formula; system; functional; remark; result
gaseous SiH3(SH)⁻; doublet, anion of: (sulfanyl)silane; ωB97X-D3(BJ); the ion is at best metastable; "zero-point vibrational energy 0.828 eV; lowest vibrational frequency in the harmonic approximation 178 cm-1; highest harmonic vibrational frequency 2754 cm-1"
gaseous SrCl⁻; singlet, anion of: strontium monochloride; ωB97X-D3(BJ); -; "zero-point vibrational energy 0.016 eV; harmonic frequency ω_e 261 cm-1"
gaseous BCl3(NHMe2)⁻; doublet, in loosely held pieces, anion of: trichloro(dimethylamine)boron; ωB97X-D3(BJ); the ion is at best metastable; zero-point vibrational energy 2.716 eV
gaseous IrCl2Br2⁻; triplet, anion of: dibromodichloroiridium; ωB97X-D3(BJ); -; "zero-point vibrational energy 0.109 eV; lowest vibrational frequency in the harmonic approximation 12 cm-1; highest harmonic vibrational frequency 363 cm-1"
gaseous In(iPr)2⁺; singlet, cation of: diisopropylindium; ωB97X-D3(BJ); -; zero-point vibrational energy 5.097 eV
gaseous CHFBr⁺; singlet, cation of: bromofluoromethyl radical; ωB97X-D3(BJ); -; zero-point vibrational energy 0.508 eV
gaseous GeCl3(OEt)⁻; doublet, anion of: trichloro(ethoxy)germane; ωB97X-D3(BJ); -; zero-point vibrational energy 2.007 eV
gaseous InH3(OMe2); name: (dimethyl ether)trihydridoindium; ωB97X-D3(BJ); -; zero-point vibrational energy 2.731 eV
gaseous SiMe3(dmp)⁺; doublet, rearranged, cation of: (3-dimethylaminopropyl)trimethylsilane; ωB97X-D3(BJ); -; zero-point vibrational energy 7.639 eV
gaseous CoF(CO)⁺; quartet, cation of: carbonylfluorocobalt; ωB97X-D3(BJ); -; "zero-point vibrational energy 0.263 eV; lowest vibrational frequency in the harmonic approximation 87 cm-1; highest harmonic vibrational frequency 2384 cm-1"
gaseous AlCl2(NEtMe)⁺; doublet, cation of: dichloro(ethylmethylamido)aluminium; ωB97X-D3(BJ); -; zero-point vibrational energy 3.071 eV
gaseous Hf(NEt2)2⁺; doublet, rearranged, cation of: bis(diethylamido)hafnium; ωB97X-D3(BJ); -; zero-point vibrational energy 7.596 eV